Simulation summary

According to harmonic transition-state theory on r2SCAN+rVV10//rev-vdW-DF2, CCCC* dissociation into CCC* and C* on the Al/Sc-terminated Al<sub>3</sub>Sc(111) surface (remark: the same calculation in rev-vdW-DF2 missed its lab check on barriers; an adsorbed atom has sunk below the surface) has a 300 °C reverse rate constant per site at unit coverages, log10(k/s⁻¹) of -3.5. According to harmonic transition-state theory on r2SCAN+rVV10//rev-vdW-DF2, the Al(CH3)2* + RuCl4* → Al(CH3)2Cl* + RuCl3* step on the (100) surface of RuAl with Al termination (remark: the same calculation in rev-vdW-DF2 missed its lab check on barriers; a bond is so stretched that an adsorbate may be little more than its pieces) has a 300 °C reverse rate constant per site at unit coverages, log10(k/s⁻¹) of 4.3. At the harmonic transition-state theory on r2SCAN+rVV10//rev-vdW-DF2 level, the reaction Rh(C2H4)2(acac)* + O* → Rh(C2H4)2* + CH3C(O)2CHC(CH3)O* on Rh(211) (acac: acetylacetonate) (remark: the same calculation in rev-vdW-DF2 missed its lab check on barriers; a pose with a barely broken bond is lower; only an estimate, as no saddle converged; the slab's lower magnetic state isn't used) shows a 300 °C reverse rate constant per site at unit coverages, log10(k/s⁻¹) of 3.1. According to harmonic transition-state theory on rev-vdW-DF2, the reaction of adsorbed TiI4 with adsorbed AlCl2 to give adsorbed AlCl2I and adsorbed TiI3 on Al-terminated γ-TiAl(110) (remark: this method missed its lab check on barriers; DFT didn't follow the whole path) has a 300 °C reverse rate constant per site at unit coverages, log10(k/s⁻¹) of -1.0. At the harmonic transition-state theory on RPBE//rev-vdW-DF2 level, the formation of TiBr<sub>3</sub>* and an adsorbed bromine atom from TiBr<sub>4</sub>* on silicon-terminated C49-type TiSi<sub>2</sub>(021) (Miller indices for a < c < b) (remark: the surface itself rearranges; DFT didn't follow the whole path) shows a 300 °C reverse rate constant per site at unit coverages, log10(k/s⁻¹) of 6.1. According to harmonic transition-state theory on rev-vdW-DF2, cleavage of the bond between Al and N(CH<sub>3</sub>)<sub>2</sub> in CpAl(N(CH<sub>3</sub>)<sub>2</sub>)2* yielding CpAl(N(CH<sub>3</sub>)<sub>2</sub>)* + N(CH<sub>3</sub>)<sub>2</sub>* on the Al/Co-terminated CoAl(110) slab (remark: this method missed its lab check on barriers) has a 300 °C reverse rate constant per site at unit coverages, log10(k/s⁻¹) of 6.4 and a log10 of the probability of reaction per surface impingement from the gas at 300 °C of 0.0. According to harmonic transition-state theory on rev-vdW-DF2, the reaction Mo(NH2)Cp2* → MoCp2(NH)* + H* on Mo/N-terminated β-Mo2N(001) (remark: this method missed its lab check on barriers; the program warned about an electronic state) has a 300 °C reverse rate constant per site at unit coverages, log10(k/s⁻¹) of 2.1. At the harmonic transition-state theory on optB88-vdW//rev-vdW-DF2 level, the reaction Zn(Me-amd)(C2H5)* → Zn(Me-amd)* + C2H5* on Cu(111) (Me-amd: N,N'-dimethylacetamidinate) (remark: the same calculation in rev-vdW-DF2 missed its lab check on barriers; only an estimate, as no saddle converged; a reactant or product has no intact minimum) shows a 300 °C reverse rate constant per site at unit coverages, log10(k/s⁻¹) of 9.6. According to harmonic transition-state theory on RPBE//rev-vdW-DF2, H<sub>2</sub>* → 2 H* on H-precovered Mo(110) (8.0 H/nm²) (lateral cell area: 1.12 nm²) has a 300 °C reverse rate constant per site at unit coverages, log10(k/s⁻¹) of 5.6 and a log10 of the reactive sticking probability at 300 °C, assuming no blocking by the layer of -1.0. At the harmonic transition-state theory on rev-vdW-DF2 level, the dissociation step H<sub>2</sub>(a) → 2 H(a) over Ru(0001) with an adlayer of 5.9 C<sub>2</sub>H<sub>5</sub> per nm² (lateral cell area: 1.02 nm²) (remark: this method missed its lab check on clean surfaces' barriers; getting through the layer probably has a higher barrier; no saddle, as the path falls straight to the products) shows a 300 °C reverse rate constant per site at unit coverages, log10(k/s⁻¹) of 5.1 and a log10 of the reactive sticking probability at 300 °C, assuming no blocking by the layer of -0.3. According to harmonic transition-state theory on RPBE//rev-vdW-DF2, the reaction SiF3I* → SiF2I* + F* on Si-terminated hexagonal MoSi2(10-11) (remark: a lower path, on which other bonds change too, may exist; further bonds break past the saddle) has a 300 °C reverse rate constant per site at unit coverages, log10(k/s⁻¹) of -1.7 and a log10 of the probability of reaction per surface impingement from the gas at 300 °C of -18.3. At the harmonic transition-state theory on RPBE//rev-vdW-DF2 level, the reaction SiH4* + Cl* → SiH3* + HCl* on Ni/Si-terminated NiSi(010) (axes b < a < c) (remark: a pose with a barely broken bond is lower) shows a 300 °C reverse rate constant per site at unit coverages, log10(k/s⁻¹) of 9.5. According to harmonic transition-state theory on RPBE//rev-vdW-DF2, SiHF<sub>3</sub>* → SiHF<sub>2</sub>* + F* on Ir(111) (remark: it probably has a faster way to split) has a 300 °C reverse rate constant per site at unit coverages, log10(k/s⁻¹) of 8.2 and a log10 of the probability of reaction per surface impingement from the gas at 300 °C of -16.9. According to harmonic transition-state theory on optB88-vdW//rev-vdW-DF2, the reaction of adsorbed HCl with adsorbed O to give adsorbed OH and adsorbed Cl on the (110) surface of NiAl terminated by both Al and Ni (remark: the same calculation in rev-vdW-DF2 missed its lab check on barriers) has a 300 °C reverse rate constant per site at unit coverages, log10(k/s⁻¹) of 7.6. According to harmonic transition-state theory on r2SCAN+rVV10//rev-vdW-DF2, the step Si<sub>2</sub>H<sub>6</sub>* + Br* → SiH<sub>3</sub>SiH<sub>2</sub>* + HBr* on TaSi<sub>2</sub>(10-12) with Si termination (remark: the same calculation in rev-vdW-DF2 missed its lab check on barriers) has a 300 °C reverse rate constant per site at unit coverages, log10(k/s⁻¹) of 8.9. According to harmonic transition-state theory on rev-vdW-DF2, the reaction SiH2I* → SiHI* + H* on Si-terminated NbSi2(10-12) (remark: this method missed its lab check on barriers; further bonds break past the saddle) has a 300 °C reverse rate constant per site at unit coverages, log10(k/s⁻¹) of 9.7. At the harmonic transition-state theory on r2SCAN+rVV10//rev-vdW-DF2 level, the reaction CoH(PF3)* → Co(PF3)* + H* on Co(0001) (remark: the same calculation in rev-vdW-DF2 missed its lab check on barriers; a bond is so stretched that an adsorbate may be little more than its pieces; a ligand is bound by another atom than usual) shows a 300 °C reverse rate constant per site at unit coverages, log10(k/s⁻¹) of 11.3. At the harmonic transition-state theory on optB88-vdW//rev-vdW-DF2 level, SiClI<sub>2</sub>* dissociation to SiI<sub>2</sub>* + Cl* over Si-terminated TiSi(210) (lattice constants b < c < a) (remark: the same calculation in rev-vdW-DF2 missed its lab check on barriers; a bond is so stretched that an adsorbate may be little more than its pieces; only an estimate, as no saddle converged) shows a 300 °C reverse rate constant per site at unit coverages, log10(k/s⁻¹) of 10.9. At the harmonic transition-state theory on RPBE//rev-vdW-DF2 level, the elementary step Ta(CH<sub>3</sub>)<sub>3</sub>Cl<sub>2</sub>* + AlI<sub>2</sub>* → Ta(CH<sub>3</sub>)<sub>3</sub>Cl* + AlClI<sub>2</sub>* on Al-terminated Al<sub>3</sub>Ta(110) (remark: only an estimate, as no saddle converged) shows a 300 °C reverse rate constant per site at unit coverages, log10(k/s⁻¹) of 0.2. At the harmonic transition-state theory on rev-vdW-DF2 level, SiH<sub>2</sub>F* → SiHF* + H* on W(110) (remark: this method missed its lab check on barriers) shows a 300 °C reverse rate constant per site at unit coverages, log10(k/s⁻¹) of 9.1. At the harmonic transition-state theory on optB88-vdW//rev-vdW-DF2 level, the elementary reaction CH<sub>3</sub>NH* → CH<sub>3</sub>* + NH* on the Sc–Si termination of ScSi(010) (indices for a cell with c < a < b) (remark: the same calculation in rev-vdW-DF2 missed its lab check on barriers; the program warned about an electronic state) shows a 300 °C reverse rate constant per site at unit coverages, log10(k/s⁻¹) of -2.9. According to harmonic transition-state theory on r2SCAN+rVV10//rev-vdW-DF2, the reaction CH3C(O)CHCC* → CH2C(O)CHCC* + H* on Si-terminated CoSi2(111) (remark: the same calculation in rev-vdW-DF2 missed its lab check on barriers) has a 300 °C reverse rate constant per site at unit coverages, log10(k/s⁻¹) of 5.4. At the harmonic transition-state theory on RPBE//rev-vdW-DF2 level, CH<sub>3</sub>C(CH<sub>2</sub>)CH<sub>3</sub>(a) → CH<sub>3</sub>C(CH<sub>2</sub>)CH<sub>2</sub>(a) + H(a) on TiN(100)-N/Ti shows a 300 °C reverse rate constant per site at unit coverages, log10(k/s⁻¹) of 5.9 and a log10 of the probability of reaction per surface impingement from the gas at 300 °C of -18.3. At the harmonic transition-state theory on optB88-vdW//rev-vdW-DF2 level, the reaction Si2* → 2 Si* on Si-terminated NiSi2(111) (remark: the same calculation in rev-vdW-DF2 missed its lab check on barriers) shows a 300 °C reverse rate constant per site at unit coverages, log10(k/s⁻¹) of 4.5. According to harmonic transition-state theory on rev-vdW-DF2, the reaction Cu(P(CH3)3)(acac)* → Cu(P(CH3)3)* + acac* on Al-terminated θ-CuAl2(001) (acac: acetylacetonate) (remark: this method missed its lab check on barriers; the surface itself rearranges; the barrier may be too low, as DFT didn't follow the whole path) has a 300 °C reverse rate constant per site at unit coverages, log10(k/s⁻¹) of 5.2. At the harmonic transition-state theory on optB88-vdW//rev-vdW-DF2 level, the dissociation of cyclo[CH(SiH<sub>3</sub>)CHCHCHCH]* into cyclo[CH(SiH<sub>2</sub>)CHCHCHCH]* and H* on the Si-terminated (011) surface of MnP-type RhSi (axes b < a < c) (remark: the same calculation in rev-vdW-DF2 missed its lab check on barriers; the barrier may be too low, as DFT didn't follow the whole path; it probably has a faster way to split) shows a 300 °C reverse rate constant per site at unit coverages, log10(k/s⁻¹) of 3.1 and a log10 of the probability of reaction per surface impingement from the gas at 300 °C of 0.0. At the harmonic transition-state theory on RPBE//rev-vdW-DF2 level, W(OH)Cl<sub>4</sub>* → WOCl<sub>4</sub>* + H* on the Si-terminated tetragonal WSi<sub>2</sub>(112) surface (remark: only an estimate, as no saddle converged) shows a 300 °C reverse rate constant per site at unit coverages, log10(k/s⁻¹) of 1.3. At the harmonic transition-state theory on RPBE//rev-vdW-DF2 level, the reaction SiF4* → SiF3* + F* on Si-terminated Mo3Si(110) shows a 300 °C reverse rate constant per site at unit coverages, log10(k/s⁻¹) of 0.5 and a log10 of the probability of reaction per surface impingement from the gas at 300 °C of -13.4. According to harmonic transition-state theory on rev-vdW-DF2, AlH<sub>3</sub>F(a) → AlH<sub>3</sub>(a) + F(a) on IrAl(110)-Al/Ir (remark: this method missed its lab check on barriers; a bond is so stretched that an adsorbate may be little more than its pieces) has a 300 °C reverse rate constant per site at unit coverages, log10(k/s⁻¹) of 11.1. At the harmonic transition-state theory on rev-vdW-DF2 level, the reaction AlH(CH3)2I* → Al(CH3)2I* + H* on Al-terminated Al3Ti(110) (remark: this method missed its lab check on barriers; an adsorbate has partly split) shows a 300 °C reverse rate constant per site at unit coverages, log10(k/s⁻¹) of 12.4.